Calculated properties

| Crystal | System | Functional | Remark | Result |
|---|---|---|---|---|
| isolated slab with 3 metal-atom layers built from bulk antipolar Pbca ZrO₂ in the (201) orientation | hkl relative to a 10.1 Å × 5.3 Å × 5.1 Å cell, unpassivated | r2SCAN+rVV10 | not checked against measurements; the film left that phase as it relaxed, and what it became depends on the search | layer-averaged bond length for cation layer 1 (layer 1 outermost, both faces averaged) 2.075 Å; layer-averaged bond length for cation layer 2 (layer 1 outermost, both faces averaged) 2.145 Å |
| a free-standing (111) film of 5 cation layers cut from polar orthorhombic (Pca21) Hf0.5Zr0.5O2 | polar axis c, Hf and Zr in alternate planes, with 1 H2O taken up on each face per 45 Å² cell | r2SCAN+rVV10 | not checked against measurements | mean bond length in cation plane 1 from the P+ surface 2.113 Å; mean bond length in cation plane 2 from the P+ surface 2.132 Å; mean bond length in cation plane 3 from the P+ surface 2.129 Å; mean bond length in cation plane 4 from the P+ surface 2.129 Å; mean bond length in cation plane 5 from the P+ surface 2.122 Å |
| unsupported (110) nanosheet comprising 8 cationic layers of orthorhombic Pca21-HfO₂ | polar axis ∥ c, double-sided H₂O adsorption at 2 per 36 Å² per face | r2SCAN+rVV10 | not checked against measurements | layer-averaged bond length for cation layer 1 (layer 1 outermost, both faces averaged) 2.091 Å; layer-averaged bond length for cation layer 2 (layer 1 outermost, both faces averaged) 2.119 Å; layer-averaged bond length for cation layer 3 (layer 1 outermost, both faces averaged) 2.129 Å; layer-averaged bond length for cation layer 4 (layer 1 outermost, both faces averaged) 2.129 Å |